Simulation summary

Q: What does HSE06 give for Sb incorporated on the N sublattice in GaN (charge +1, spin 1/2, about C1 symmetry, nucleus: Ga with 3 N at 1.92 to 1.94 Å and 1 Sb at 2.41 Å, 2.41 Å from the atom with the most spin)?
A: The quadrupole coupling eQVzz/h of ⁶⁹Ga is 19.5 MHz, the field-gradient asymmetry η is 0.45, the net spin on the atom (in its Voronoi cell) is 0.017 electrons, the net s spin on the atom (in its PAW sphere) is -0.002 electrons, the net p spin on the atom (in its PAW sphere) is 0.004 electrons and the net d spin on the atom (in its PAW sphere) is 0.006 electrons.